RuAcSr₂O₆ [P2₁/c, monoclinic] by DFT (r2SCAN) => minimum Ru–O interatomic distance 1.96 Å, minimum Ac–O interatomic distance 2.43 Å, minimum Sr–O interatomic distance 2.51 Å